Computed values

amorphous GeSe, reaction Ge-Se + HCl → Ge-Cl + H-Se of one molecule with one Ge-Se bond, at one 2.41 Å bond picked for a low transition state, with the attacked Ge bonded to 1 Se and 3 Ge, and the leaving Se to 2 Ge at an angle of 113° to the bond by PBE0-D3(BJ) on r2SCAN+rVV10 geometries (remark: barely checked against measurements; a learned potential made the glass; probably about 0.2 eV too low, to judge by coupled cluster on molecules; the attacked bond doesn't fully break) -> energy of the transition state with respect to the separated reactants (free molecule and glass) 0.30 eV, reaction barrier measured from the molecule's most stable state beside the bond 0.91 eV